Calculated properties

According to transition-state theory with Eckart tunneling on ωB97M-V//ωB97X-D3(BJ), the gas-phase protolysis Al(N(CH3)2)3 + N2H4 → Al(N(CH3)2)2(NH2NH) + HN(CH3)2 (remark: this method missed its lab check on rates; a lower saddle may exist; overstated, as the saddle lies below the reactants) has a log₁₀ of the second-order rate constant (cm³ molecule⁻¹ s⁻¹) in the infinite-pressure limit at 100 °C of -11.4, a log₁₀ of the second-order rate constant (cm³ molecule⁻¹ s⁻¹) in the infinite-pressure limit at 200 °C of -12.0, a log₁₀ of the second-order rate constant (cm³ molecule⁻¹ s⁻¹) in the infinite-pressure limit at 300 °C of -12.3 and a log₁₀ of the second-order rate constant (cm³ molecule⁻¹ s⁻¹) in the infinite-pressure limit at 400 °C of -12.5.